Crystal	System	Method	Remark	Fermi-contact hyperfine coupling a for silicon-29 [MHz]	²⁹Si anisotropic hyperfine parameter b (with A∥ = a + 2b) [MHz]
3C-silicon carbide	substitutional Be impurity at the Si site (Be(Si)), 3C polytype, charge -1, spin 1/2, about C3v symmetry, nucleus: Si with 4 C at 1.88 to 1.89 Å, 3.47 Å from the atom with the most spin, mean of 3 alike	HSE06 hybrid DFT	the isotropic part lacks core polarization	3.05	-0.34